First-principles data

Task: estimate the rev-vdW-DF2 result for an ordered monolayer of the amine C8H19N (R-NH2 → RNH2*, R = octyl) on bare Mo(110) surface (remark: this kind of calculation missed its lab check).
Answer: packing density with the lowest energy per molecule (out of 3.58, 4.09 and 4.77) 3.58 molecules/nm²

Q: What does optB88-vdW//rev-vdW-DF2 give for CCN(a) → CN(a) + C(a), NiAl(110), Al/Ni termination (remark: not checked against measurements)?
A: The reaction energy (each species adsorbed separately) is -0.11 eV.

Q: What does rev-vdW-DF2 give for the reaction Cu(CH3CH(CH2)CH3)* + H* → Cu* + CH3CH(CH3)CH3* on Al-terminated θ-CuAl2(001)?
A: The Cu-C distance in the transition state (breaking bond) is 2.10 Å, the C-H distance in the transition state (forming bond) is 1.70 Å, the magnitude of the transition state's imaginary frequency (rigid slab) is 1061 cm-1, the net Bader charge on the adsorbate in the transition state is -0.88 e and the zero-point correction to the forward barrier is 0.01 eV.

Task: estimate the r2SCAN with half a core hole result for an O atom (neighbours In at 2.16 Å (which has 5 O), In at 2.16 Å (5 O), In at 2.17 Å (5 O), In at 2.24 Å (7 O)) in In<sub>2</sub>O<sub>3</sub> in the amorphous state (defect-free, quenched sample 1, rearranged to a lower form, 1 eV broadening, energy scale calibrated to ZnO's measured peak) (remark: not checked against measurements; a learned potential made the glass).
Answer: peak cross-section of the O K-edge absorption (1st of 2 peaks) 1.32 Mb and peak cross-section of the O K-edge absorption (2nd of 2 peaks) 0.86 Mb

Q: What does rev-vdW-DF2 give for Ti4 cluster adsorbed on monolayer WS<sub>2</sub> (unreacted with the surface) (remark: the same calculation in r2SCAN+rVV10 missed its lab check)?
A: The energy of the heaped or upright form less the flat-lying form is -0.06 eV.

Q: What does CCSD(T)//ωB97X-D3(BJ) give for the gas-phase dissociative electron attachment e⁻ + ClO → O + Cl⁻ (remark: not checked against measurements)?
A: The thermochemical threshold energy at 0 K is -0.92 eV.

Task: estimate the scalar-relativistic CCSD(T) result for an isolated neutral K–Ag atom pair (lowest electronic state found, head-on collision, by centre-of-mass energy) (remark: not checked against measurements).
Answer: distance of closest approach (at 1000 eV) 0.586 Å and distance of closest approach (at 3000 eV) 0.3982 Å

Task: estimate the r2SCAN with half a core hole result for a hydroxyl's O at interstitial H (charge +1) in amorphous In-Ga oxide (In:Ga = 1:1) (remark: such values missed their lab check; a learned potential made the glass; some sites include a lasting rearrangement of the glass).
Answer: shift of the onset of the O K-edge absorption (relative to the same atom without the defect, highest of 16 sites) 2.63 eV, scatter (1σ) of the shift of the onset of the O K-edge absorption (over 16 sites) 0.43 eV, shift of the onset of the O K-edge absorption (relative to the same atom without the defect, mean over the 3 sites where it's bonded to 2 In) 2.04 eV, shift of the onset of the O K-edge absorption (relative to the same atom without the defect, mean over the 5 sites where it's bonded to 2 In and 1 Ga) 2.26 eV, shift of the onset of the O K-edge absorption (relative to the same atom without the defect, mean over the 3 sites where it's bonded to 3 In) 2.17 eV and shift of the onset of the O K-edge absorption (relative to the same atom without the defect, mean over the 4 sites where it's bonded to 1 In and 1 Ga) 1.56 eV

Q: What does HSE06 on r2SCAN geometries give for an O atom (bonded to 1 Ga and 2 Zn; 2.65 Å from the defect) at an O vacancy holding one H (charge -1; as H on metal; the missing O was bonded to 1 In and 3 Ga; nearest metals Ga at 1.8 Å, Ga at 2.2 Å, In at 2.2 Å, Ga at 2.4 Å and Ga at 3.0 Å) in a-InGaZnO (In:Ga:Zn = 1:3:2) (remark: such values missed their lab check; a learned potential made the glass; metals trap two of the electrons, and in HSE06 such forms are almost never as stable as charge +1; includes a lasting rearrangement of the glass)?
A: The quadrupole coupling C_Q of ¹⁷O is -3.22 MHz.

Task: estimate the scalar-relativistic r2SCAN result for an isolated pair of neutral Ar and Au atoms (lowest electronic state found).
Answer: highest occupied orbital energy (0.3 Å apart) -4.20 eV, highest occupied orbital energy (0.35 Å apart) -3.88 eV, highest occupied orbital energy (0.4 Å apart) -3.54 eV, highest occupied orbital energy (0.45 Å apart) -2.77 eV, highest occupied orbital energy (0.5 Å apart) -2.19 eV and highest occupied orbital energy (0.6 Å apart) -1.96 eV

Q: What does r2SCAN on r2SCAN+rVV10 geometries give for the reaction Si-O + H2O → Si-OH + H-O of one molecule with one Si-O bond in amorphous SiOₓ with x = 1.75 (modelled as Si40O70) (at one 1.62 Å bond picked as typical, with the attacked Si bonded to 4 O, and the leaving O to 2 Si at an angle of 127° to the bond) (remark: not checked against measurements; the glass is a bond-switching model)?
A: The energy of the molecule beside the bond before it reacts (relative to the free gas and the empty glass) is -0.26 eV.

Q: What does PBEsol ΔSCF on r2SCAN+rVV10 geometries give for a Hf atom (in Cl3Hf; bonded to 3 Cl, and to O of the surface) of reacted HfCl4 (split into Cl3Hf (on O) and Cl (on Si)) on dried amorphous SiO<sub>2</sub> surface with strained, exposed Si and a free OH density of 1.4 nm⁻² (coverage 0.69 per nm²) (remark: not checked against measurements; one small patch, and a learned potential made the glass; the surface is metastable, as it has a lower form; other products may be lower; less sure for a transition metal in a compound)?
A: The core-level Hf 4f7/2 binding-energy shift (relative to Hf bonded to 4 Cl in gaseous HfCl4) is -0.90 eV.

Q: What does rev-vdW-DF2 give for IrF<sub>4</sub> on the (111) surface of iridium (remark: this method missed its lab check)?
A: The adsorption energy (negative if bound) is -2.69 eV and the formation energy (against Ir(s), HF(g) and H2(g)) is 2.10 eV.

Task: estimate the LDA result for wurtzite ZnO with Li on 4.17% of the cation sites and B on 4.17% of the cation sites (stress-free, one quasi-random Zn44Li2B2O48 cell, single domain) (remark: not checked against measurements).
Answer: piezoelectric constant e33 1.26 C/m², piezoelectric constant e31 -0.65 C/m², piezoelectric constant e15 -0.52 C/m² and piezoelectric constant e31,f of a clamped film -1.28 C/m²

Q: What does r2SCAN give for a germanium substitutional on nitrogen in β-Si<sub>3</sub>N<sub>4</sub> [#176] (charge -1, on the N site with 3 Si at 1.73 to 1.74 Å)?
A: The Bader charge of N (mean over 3 atoms 3.2 Å from the defect's centre) is -2.34 e, the Bader charge of Si (one atom 3.6 Å from the defect's centre) is 3.11 e, the Bader charge of N (one atom 3.7 Å from the defect's centre) is -2.34 e and the Bader charge of Si (one atom 4.3 Å from the defect's centre) is 3.11 e.

Task: estimate the r2SCAN result for polar orthorhombic (Pca21) Hf<sub>0.5</sub>Zr<sub>0.5</sub>O<sub>2</sub> with Yb on 12.5% of the cation sites and compensating vacancies on 3.12% of the O sites (stress-free, one quasi-random Hf14Zr14Yb4O62 cell, single domain, axis 1 the long one and 3 along the polarization as counted from fluorite) (remark: not checked against measurements).
Answer: piezoelectric constant e31 -0.14 C/m², piezoelectric constant e32 -1.06 C/m², piezoelectric constant e15 0.17 C/m² and piezoelectric constant e24 0.72 C/m²

Q: What does r2SCAN with half a core hole give for an O atom (neighbours Ga at 1.82 Å (which has 4 O), Zn at 2.04 Å (3 O), In at 2.10 Å (5 O); 2.38 Å from the defect) at an O vacancy (charge +2; the missing O was bonded to 2 In, 1 Ga and 1 Zn; nearest metals Zn at 1.8 Å, Ga at 2.5 Å, In at 2.6 Å, In at 2.7 Å and Zn at 3.5 Å) in a-InGaZnO (In:Ga:Zn = 4:2:3) (remark: such values missed their lab check; a learned potential made the glass; the structure isn't a minimum in HSE06)?
A: The shift of the onset of the O K-edge absorption (relative to the same atom without the defect) is 0.66 eV and the shift of the centroid of the O K-edge absorption (relative to the same atom without the defect) is 0.22 eV.

Task: estimate the ωB97X-D3(BJ) result for the reactant-side complex (gas-phase ligand exchange, Ta(CH<sub>3</sub>)<sub>3</sub>Cl<sub>2</sub> + Si<sub>2</sub>H<sub>6</sub> → TaH(CH<sub>3</sub>)<sub>3</sub>Cl + SiH<sub>3</sub>SiH<sub>2</sub>Cl) (singlet).
Answer: Ta-Cl distance (bond that the reaction breaks) 2.33 Å, Ta-Cl Mayer bond order (bond that the reaction breaks) 1.11, Si-H distance (bond that the reaction breaks) 1.49 Å, Si-H Mayer bond order (bond that the reaction breaks) 0.91, Ta-H distance (bond that the reaction forms) 3.15 Å and Ta-H Mayer bond order (bond that the reaction forms) 0.05

Q: What does HSE06 give for vacancy-mediated magnesium diffusion on the gallium sublattice in wurtzite GaN (path: the lowest for long-range travel within one plane, charge -4) (remark: the pair may not be bound; a rival form or path lies close; not checked against measurements)?
A: The lowest principal value of the saddle's elastic dipole less the ground state's orientation average (positive if it expands the crystal) is -12.1 eV, the middle principal value of the saddle's elastic dipole less the ground state's orientation average (positive if it expands the crystal) is -3.0 eV and the highest principal value of the saddle's elastic dipole less the ground state's orientation average (positive if it expands the crystal) is 5.4 eV.

Q: What does rev-vdW-DF2 give for the CHCHC* → CHC* + CH* reaction on silicon-terminated IrSi(011) (axes b < a < c) (remark: not checked against measurements)?
A: The reaction energy (each species adsorbed separately) is 1.19 eV.

Q: What does TASK on r2SCAN+rVV10 geometries give for a shorted capacitor of wurtzite Al0.67Sc0.33N (0001) between Al(111) electrodes (8 cation planes thick, ordered alloy with zigzag chains of the rarer cation, fcc Al strained to fit the film, abrupt single-domain model, with 1 N added for each outermost cation at its top interface, polarized toward the top interface) (remark: not checked against measurements; an electrode reconstructed; a band edge is near the Fermi level in r2SCAN+rVV10, so carriers may spill into the film)?
A: The out-of-plane electric field in the film (negative if it opposes the polarization) is -4.0 MV/cm.

Q: What does HSE06//r2SCAN+rVV10 give for a single Hf adatom on monolayer MoS<sub>2</sub> (remark: the same calculation in r2SCAN+rVV10 missed its lab check on barriers; the adatom is metastable, as it's lower once it enters or rearranges the surface; it may sink or react before it hops; assumes that the spin changes freely along the path)?
A: The hopping diffusion barrier in the easiest direction is 0.810 eV.

Q: What does ωB97M-V//ωB97X-D3(BJ) give for Rh(OAc)<sub>2</sub>⁺ formation via neutral loss of NH<sub>2</sub> from Rh(NH<sub>2</sub>)(OAc)<sub>2</sub>⁺ in the gas phase (remark: not checked against measurements; a ground state's spin is unsure)?
A: The dissociation energy at 0 K is 2.48 eV.

Q: What does ωB97X-D3(BJ) give for the gas-phase transition structure for the formation of Si(CH<sub>3</sub>)(OSiH<sub>3</sub>)<sub>2</sub>(OSi(CH<sub>3</sub>)<sub>3</sub>) and HCl from SiCl(CH<sub>3</sub>)<sub>3</sub> and Si(OH)(CH<sub>3</sub>)(OSiH<sub>3</sub>)<sub>2</sub> (singlet path; second reactant: a molecular model of a silanol beside a methyl; surface modeled: a low-k organosilicate)?
A: The Si-Cl distance (breaking bond) is 2.38 Å, the Si-Cl Mayer bond order (breaking bond) is 0.70, the H-O distance (breaking bond) is 0.99 Å, the H-O Mayer bond order (breaking bond) is 0.81, the Si-O distance (forming bond) is 2.04 Å and the Si-O Mayer bond order (forming bond) is 0.49.